Calculated properties

r2SCAN predicts that interstitial I in NiAl in Pm-3m (another low site, I takes a site of Al and pushes that atom out, I next to 8 Ni and 7 Al, one Al atom moved from its own site to a site of Ni, host Ni displaced off the lattice sites, 0.19 Å from the nearest ideal Al site) has an I Bader charge of -0.33 e and a V_Bader(I) of 19.8 Å3. r2SCAN on r2SCAN+rVV10 geometries gives an I atom (bonded to 3 Co of the surface; one of 4 alike) of reacted SiI4 (split into Si (on Co) and 4 × I (on Co)) on adsorbate-free Co(0001) (coverage 1.19 per nm²) (remark: other products may be lower) a ground-state Bader charge of I of -0.31 e, a Bader charge on I in the core-hole state, including the charge of the hole of 0.03 e, a number of electrons gained by the adsorbate on core-hole formation from Bader analysis, which overestimates the charge transfer of 0.78 and a peak-to-peak variation of the initial-state iodine 3d5/2 shift among like atoms of 0.23 eV.